Calculated properties

r2SCAN gives Cu2FeGeSe4 [I-42m] a net spin moment of 0.00 Bohr magnetons per atom.
r2SCAN gives GdCd2 [P6/mmm] a net spin moment of 2.58 Bohr magnetons per atom.
r2SCAN gives Co2Pd [I4/mmm] a net spin moment of 1.43 Bohr magnetons per atom.
r2SCAN predicts that Fe2ScCP [Cmcm, orthorhombic] has a net spin moment of 0.00 Bohr magnetons per atom.
r²SCAN+U gives FeNa4O3 [Cc, monoclinic] a net spin moment of 0.00 Bohr magnetons per atom.
r2SCAN gives MgV2Ir3 [P4/mmm] a net spin moment of 0.00 Bohr magnetons per atom.
r2SCAN predicts that NiPt4Cu3 [I4/mmm] has a net spin moment of 0.00 Bohr magnetons per atom.
r²SCAN+U+rVV10 gives Fe2CsCl8 [C2/m, monoclinic] a net spin moment of 0.00 Bohr magnetons per atom.
r²SCAN+U predicts that NpK2Br2Cl4 [I4/mmm, tetragonal] has a net spin moment of 0.00 Bohr magnetons per atom.
r²SCAN+rVV10 gives NH4CuPO4·H2O [Pmn21] a net spin moment of 0.07 Bohr magnetons per atom.
r²SCAN+U predicts that trirutile Fe2LiF6 [P42nm, tetragonal] has a net spin moment of 0.00 Bohr magnetons per atom.
r2SCAN gives Fe2RuRh9 [P4/mmm] a net spin moment of 0.00 Bohr magnetons per atom.
r²SCAN+rVV10 predicts that Ce3CaRb3S8 [R-3m, rhombohedral] has a net spin moment of 0.07 Bohr magnetons per atom.
r²SCAN+rVV10 gives Rb3LiPa2Te6 [C2/m] a net spin moment of 0.00 Bohr magnetons per atom.
r2SCAN gives CrMnFe2 [F-43m] a net spin moment of 1.24 Bohr magnetons per atom.
r2SCAN gives Pt5MnMg6 [Immm, orthorhombic] a net spin moment of 0.32 Bohr magnetons per atom.